Computed values

Compound & Case & Functional & Remark & ε_⊥(0) relative to c at fixed strain & ε_∥(0) for E ∥ c at fixed strain \\
\hline
wurtzite Zn0.67Mg0.33O with Sc on 12.5% of the cation sites and compensating vacancies on 6.25% of the cation sites & stress-free, one quasi-random Zn23Mg16Sc6O48 cell & r2SCAN+rVV10 & not checked against measurements & 7.56 & 13.19 \\